[r2SCAN+U] RbCr(CO3)2 (space group R-3): distance between the nearest carbon and oxygen atoms = 1.28 Å, distance between the nearest chromium and oxygen atoms = 1.99 Å, distance between the nearest rubidium and oxygen atoms = 2.85 Å
[r²SCAN] Pr3NiGa10 (space group Pmmm): Pr 5d contribution to N(EF) in states per eV per Pr atom = 0.51, Ni 3d contribution to N(EF) in states per eV per Ni atom = 0.23, Ga 4s contribution to N(EF) in states per eV per Ga atom = 0.023, Ga 4p contribution to N(EF) in states per eV per Ga atom = 0.14
[r²SCAN] Pu2Ir5B4 (space group Fmmm): Pu 6d contribution to N(EF) in states per eV per Pu atom = 0.18, Pu 5f contribution to N(EF) in states per eV per Pu atom = 1.63, Ir 5d contribution to N(EF) in states per eV per Ir atom = 0.13, B 2p contribution to N(EF) in states per eV per B atom = 0.051
[r²SCAN] MgAg2Ga (space group P4/mmm): position of the reflectivity dip = 510 nm, minimum reflectance of the dip = 67 %
[r2SCAN+U] LiMnVF6 (space group P321): volume magnetization μ0M = 0.34 T
[r2SCAN+U] KMg2FeAlSi3O12 (space group P1): electric field gradient Vzz at K = 0.62 ×10²¹ V/m², ηQ(K) = 0.11, magnitude of CQ(K) = 0.900 MHz, highest K NQR frequency = 0.451 MHz, electric field gradient Vzz at Fe = -11.5 ×10²¹ V/m², ηQ(Fe) = 0.13
[r²SCAN] NaCmF4 (space group P3): me* (DOS) = 15 m_e, conduction-band effective DOS at 300 K = 1.5e+21 per cm³, energy separation to the next conduction band of the same spin = 0.05 eV, energy offset to the CBM of the other spin channel = 0.09 eV, valence band DOS mass = 35 m_e, effective DOS Nv (T = 300 K) = 5.3e+21 per cm³
[r²SCAN] Au6AlGe2 (space group C2/m): volume = 18 Å³ per atom